Tl2Ga2SeTe3 (space group Pma2, No. 28) was studied in PET-OMAD-S (machine-learned potential), where its volume equals 28.5 Å³/atom.